DFT results

r2SCAN+U predicts that monoclinic Ni3PtO2(BO3)2 [C2/m] has an energy above the convex hull of 0.0 meV/atom, a crystal density of 6.42 g cm⁻³ and a spin-orbit-corrected formation energy per atom of -1.696 eV atom⁻¹. r2SCAN+U gives Li4MnHfO6 [C2] an energy above the convex hull of 31 meV/atom, a crystal density of 5.36 g cm⁻³ and a spin-orbit-corrected formation energy per atom of -2.608 eV atom⁻¹.